{"compound": "rhombohedral Ag3Cu2", "space_group": "R-3m", "system": "(10-11) facet, film thickness 12.0 Å", "method": "PET-OMat-S (machine-learned potential)", "surface energy [J/m2]": 0.89}
{"compound": "Mg5In4Al", "space_group": "P4/mmm", "system": "(110) surface, 4.5 Å film", "method": "MS-PBEl", "remark": "doubtful: it includes the strain energy of another functional's geometry", "surface energy [J/m2]": 0.67}
{"compound": "monoclinic GaAlS2Se", "space_group": "Cm", "system": "(010) facet, film thickness 9.3 Å", "method": "WC", "remark": "doubtful: it includes the strain energy of another functional's geometry", "surface energy [J/m2]": 0.54}
{"compound": "tetragonal Y2PtIn", "space_group": "P4/mmm", "system": "(110) facet, film thickness 12.5 Å", "method": "DFT-PBEsol", "surface energy [J/m2]": 1.05}
{"compound": "rhombohedral ZrTi2Ni9", "space_group": "R-3m", "system": "(0001) facet, film thickness 12.5 Å", "method": "PET-OMAD-S (machine-learned potential)", "surface energy [J/m2]": 2.35}
{"compound": "rhombohedral Au4In2Sb", "space_group": "R-3m", "system": "(10-11) facet, film thickness 15.6 Å", "method": "DFT-PBEsol", "surface energy [J/m2]": 0.52}
{"compound": "tetragonal Ca4Mg", "space_group": "P-421c", "system": "(110) facet, film thickness 14.9 Å", "method": "PET-OMat-S (machine-learned potential)", "surface energy [J/m2]": 0.36}
{"compound": "rhombohedral NiCu3Al3", "space_group": "R3m", "system": "(11-20) facet, film thickness 4.0 Å", "method": "EAM (force field)", "surface energy [J/m2]": 1.56}
{"compound": "orthorhombic BaAg2AlSe4", "space_group": "I222", "system": "(100) facet, film thickness 10.4 Å", "method": "PET-MAD-S 1.6 (machine-learned potential)", "remark": "doubtful: a label or description may not fit the structure that was computed", "surface energy [J/m2]": 0.41}
{"compound": "orthorhombic CdZn2Te3", "space_group": "Imm2", "system": "(010) facet, film thickness 13.2 Å", "method": "DFT (LDA)", "remark": "doubtful: it includes the strain energy of another functional's geometry", "surface energy [J/m2]": 0.40}
{"compound": "hexagonal TaSn2", "space_group": "P6422", "system": "(0001) facet, film thickness 9.8 Å", "method": "r²SCAN+SOC", "surface energy [J/m2]": 1.27}
{"compound": "orthorhombic ordered Sb2Se0.5Te2.5", "space_group": "Imm2", "system": "(100) facet, film thickness 8.7 Å", "method": "r²SCAN+D4", "remark": "doubtful: it includes the strain energy of another functional's geometry", "surface energy [J/m2]": 0.18}
{"compound": "orthorhombic TaNiP", "space_group": "Pnma", "system": "(100) facet, film thickness 12.1 Å", "method": "PET-OMat-S (machine-learned potential)", "surface energy [J/m2]": 2.33}
{"compound": "monoclinic CsAuTe2Se", "space_group": "C2/c", "system": "(110) facet, film thickness 11.6 Å", "method": "DFT-HSE06", "surface energy [J/m2]": 0.24}
{"compound": "monoclinic PtAgO2", "space_group": "P2/m", "system": "(001) facet, film thickness 19.5 Å", "method": "DFT-PBEsol", "surface energy [J/m2]": 0.59}
{"compound": "TiPdSi", "space_group": "Pnma", "system": "(010) surface, 5.6 Å film", "method": "DFT-PBEsol", "surface energy [J/m2]": 2.47}
{"compound": "orthorhombic LaAu2", "space_group": "Imma", "system": "(110) facet, film thickness 3.9 Å", "method": "DFT-PBEsol", "surface energy [J/m2]": 1.13}
{"compound": "Zr2TiVC4", "space_group": "R3m", "system": "(11-20) surface, 4.7 Å film", "method": "DFT-HSE06", "remark": "doubtful: it includes the strain energy of another functional's geometry", "surface energy [J/m2]": 3.44}
{"compound": "InGa4As2Sb3", "space_group": "I-4m2", "system": "(100) surface, 6.4 Å film", "method": "DFT-PBEsol", "surface energy [J/m2]": 0.57}
{"compound": "monoclinic Y6P5As", "space_group": "C2/m", "system": "(010) facet, film thickness 11.9 Å", "method": "r²SCAN+SOC", "remark": "doubtful: it includes the strain energy of another functional's geometry", "surface energy [J/m2]": 1.62}
{"compound": "tetragonal ZrNi2Al5", "space_group": "I4/mmm", "system": "(100) facet, film thickness 4.0 Å", "method": "PET-MAD-S 1.6 (machine-learned potential)", "surface energy [J/m2]": 1.86}
{"compound": "tetragonal Ru4CoAl5", "space_group": "P4/mmm", "system": "(110) facet, film thickness 8.3 Å", "method": "N12", "surface energy [J/m2]": 2.55}
{"compound": "NaAgIn2Te4", "space_group": "I-42m", "system": "(100) surface, 12.8 Å film", "method": "PET-OMat-S (machine-learned potential)", "surface energy [J/m2]": 0.41}
{"compound": "monoclinic Sn2Si5C", "space_group": "Cm", "system": "(010) facet, film thickness 9.6 Å", "method": "r²SCAN+SOC", "remark": "doubtful: it includes the strain energy of another functional's geometry", "surface energy [J/m2]": 1.23}
{"compound": "tetragonal Ir3Ga2Al", "space_group": "P4/mmm", "system": "(110) facet, film thickness 8.5 Å", "method": "MS1", "remark": "doubtful: it includes the strain energy of another functional's geometry", "surface energy [J/m2]": 1.68}
{"compound": "rhombohedral Ge2Te3", "space_group": "R-3m", "system": "(11-20) facet, film thickness 10.1 Å", "method": "DFT-PBEsol", "surface energy [J/m2]": 0.40}
{"compound": "trigonal Ti2Ru3Ga", "space_group": "P-3m1", "system": "(10-10) facet, film thickness 3.7 Å", "method": "DFT-PBEsol", "surface energy [J/m2]": 2.84}
{"compound": "orthorhombic Fe2Pd6Cu", "space_group": "Fmmm", "system": "(001) facet, film thickness 11.6 Å", "method": "DFT-PBEsol", "surface energy [J/m2]": 2.01}
{"compound": "tetragonal PtCu4", "space_group": "I4/mmm", "system": "(110) facet, film thickness 5.8 Å", "method": "SevenNet-l3i5 (machine-learned potential)", "surface energy [J/m2]": 1.62}
{"compound": "trigonal Tl2ZrF6", "space_group": "P-3m1", "system": "(10-10) facet, film thickness 15.8 Å", "method": "PET-OMAD-S (machine-learned potential)", "surface energy [J/m2]": 0.12}
{"compound": "tetragonal TiPdNiAu", "space_group": "I-4m2", "system": "(100) facet, film thickness 11.5 Å", "method": "DFT-HSE06", "remark": "doubtful: it includes the strain energy of another functional's geometry", "surface energy [J/m2]": 2.02}
{"compound": "orthorhombic ordered Cd0.2Hg0.4Zn0.4Se", "space_group": "Imm2", "system": "(100) facet, film thickness 6.2 Å", "method": "SG4", "remark": "doubtful: it includes the strain energy of another functional's geometry", "surface energy [J/m2]": 0.28}